Simulation summary

DFT (r2SCAN) predicts that AgZn3 (P6_3/mmc, no. 194) has a vF (rms) of 14.66 10⁵ m/s, an ωp,a of 8.84 eV, a plasma energy along the b direction of 8.84 eV and a plasma frequency ωp along c of 8.86 eV. DFT (r2SCAN) predicts that MgTaN2 (P6_3/mmc, no. 194) has a vF (rms) of 3.58 10⁵ m/s, an ωp,a of 2.83 eV, a plasma energy along the b direction of 2.83 eV and a plasma frequency ωp along c of 2.27 eV. DFT (r2SCAN) predicts that MAX-phase V2GeC has a vF (rms) of 3.54 10⁵ m/s. DFT (r2SCAN) predicts that Ta3ReC2 (P4mm, no. 99) has a vF (rms) of 4.96 10⁵ m/s, an ωp,a of 5.29 eV, a plasma energy along the b direction of 5.29 eV and a plasma frequency ωp along c of 5.33 eV.